First-principles data

a free-standing (-201) film of 2 cation layers cut from β (C2/m) Ga2O3, indexed on a 12.2 × 3.0 × 5.8 Å cell, bare / r2SCAN+rVV10 (remark: not checked against measurements; the film left that phase as it relaxed, and what it became depends on the search) / mean cation Bader charge in cation layer 1 (counted from the face with the higher vacuum level) 1.90 e / mean cation Bader charge in cation layer 2 (counted from the face with the higher vacuum level) 1.92 e
non-defect Zn-O bond near the interface of a-InGaZnO4 covered by a-HfO2, 0.4 Å into the amorphous HfO2 from interface 1, total charge 0, reaction: among the atoms of Zn-O + HF, a step that breaks Ga-O, Ga-O, Zn-O, Zn-O, O-H, Hf-O and Hf-O and forms Zn-O, O-H and Hf-O / r²SCAN (remark: one path at one site in one model; a more direct path may be much lower; more than one step, with one saddle converged; not checked against measurements) / forward barrier 1.90 eV / reverse barrier 2.06 eV
tetragonal BaTiO3 (P4mm), C on Ba's site / DD-RSH-CAM (remark: the perfect host is probably unstable at 0 K; a further charge may be stable) / highest stable charge 2 e / lowest stable charge 0.00 e
amorphous InGaZnO4 (a-InGaZnO4), O atom (neighbours Ga at 1.87 Å (which has 3 O), Ga at 1.91 Å (4 O), In at 2.21 Å (5 O); 1.79 Å from the defect) at an O vacancy holding one H (charge 0; as H on metal; the missing O was bonded to 3 In and 1 Ga; nearest metals Ga at 1.7 Å, In at 2.0 Å, In at 2.3 Å, In at 2.5 Å and Ga at 3.4 Å) / r²SCAN (remark: not checked against measurements; a learned potential made the glass; this form is never the stable one in HSE06) / isotropic ¹⁷O hyperfine coupling -70.9 MHz / principal ¹⁷O hyperfine value (smallest in size) -61.9 MHz / principal ¹⁷O hyperfine value (middle in size) -62.2 MHz / principal ¹⁷O hyperfine value (largest in size) -88.5 MHz
NH2NH* → NH2* + NH* on Ir(211) / r2SCAN+rVV10//rev-vdW-DF2 (remark: the same calculation in rev-vdW-DF2 missed its lab check) / activation barrier from the adsorbed reactant 0.80 eV
hydroxylated monoclinic HfO2(-111), with 2.3 terminal OH and 2.3 bridging OH per nm², surface Hf atom (bonded to 6 O, and to O of the adsorbate; 1.8 Å below the adsorbate-free surface's top heavy atom) beside intact adsorbed tBuCOOH, coverage 0.76 per nm² / r2SCAN on r2SCAN+rVV10 geometries (remark: at best metastable, as a reacted form is lower) / Bader charge of Hf (ground state) 2.69 e / Bader charge of Hf (with the core hole, counting its charge) 2.83 e
B2 NiAl (No. 221), Ti(Ni) / r²SCAN (remark: not checked against measurements) / relaxation volume 9.7 Å³ / local moment on the solute 0.9 μB / change in the total moment from the defect 1.5 μB / slope of the formation energy with tensile biaxial strain in the (001) plane -77 meV/% / slope of the formation energy with tensile strain under uniaxial stress along [100] -23 meV/%
TiN(100) (clean surface), reaction [C5H7O2]* + Mo(NtBu)2(NMe2)2 → NMe2* + [C5H7O2]Mo(NtBu)2(NMe2)* (Mo(NtBu)2(NMe2)2 = bis(tert-butylimido)bis(dimethylamido)molybdenum) at a full inhibitor layer of acetylacetone (enol) (bound by Hacac → C5H7O2* + ½ H2; 3.4 per nm²), 1.78 nm² cell / rev-vdW-DF2//r2SCAN+rVV10 (remark: not checked against measurements; from a constrained structure, not a true saddle) / transition-state energy (relative to the separated reactants) 4.78 eV
monoclinic ZrO2, S(O), on the O site with 3 Zr neighbours at a mean 2.09 Å, net spin 1 μB at charge +3 and 0 μB at charge +2, in a metastable form at charge +2 / r²SCAN (remark: it has rearranged away from the named sites; one charge is never the lowest (negative U)) / mass-weighted displacement ΔQ between the charge states (+3/+2) 2.26 amu^½ Å / largest displacement of an atom between the charge states (+3/+2) 0.23 Å
bare Mo(110), surface Mo atom (bonded to 10 Mo, and to Cl and Ti of the adsorbate; 0.1 Å above the adsorbate-free surface's top heavy atom; one of 2 alike) beside the adsorbed product of the step TiCl2* → TiCl* + Cl* (earlier: TiCl4 dissociates at its bond to Cl, then the fragment gives Cl to the face), coverage 0.89 per nm² / r2SCAN ΔSCF on r2SCAN+rVV10 geometries (remark: its lab check passed, but had no case like this; the product may have lower forms) / core-level Mo 3d5/2 binding energy (from the Fermi level, calibrated to one measured line) 227.77 eV / core-level Mo 3d5/2 binding-energy shift (relative to the substrate's own line) -0.13 eV / initial-state part of the Mo 3d5/2 shift (relative to the substrate's own line) -0.04 eV / final-state (screening) part of the Mo 3d5/2 shift (relative to the substrate's own line) -0.09 eV
HF-promoted aqueous hydrolysis of the Si–H bond in a Si(SiH3)3-H cluster representing silicon, 3 further explicit waters, etchant at 1 mol/L, associative path / r2SCAN-D4/SMD//B3LYP-D4 (remark: this method missed its lab check) / Gibbs energy of the reactant complex relative to the separated reactants (25 °C) 30.2 kJ/mol / Gibbs energy of the first transition state relative to the separated reactants (Si-O forms and 2 H transfers, 25 °C) 122.9 kJ/mol / Gibbs energy of the intermediate relative to the separated reactants (adduct, 25 °C) 124.0 kJ/mol / Gibbs energy of the product complex relative to the separated reactants (25 °C) -14.3 kJ/mol
gas-phase reaction Al(CH3CH(CH2)CH3)2(Me-amd) → Al(CH3CH(CH2)CH3)(Me-amd) + CH3CH(CH2)CH3, Me-amd: N,N'-dimethylacetamidinate / a collision-limit estimate on PBE0-D3(BJ) with Lindemann falloff (remark: not checked against measurements) / log10 of an upper bound on the rate constant in s⁻¹ (300 °C, in 100 Pa of N2) -8.7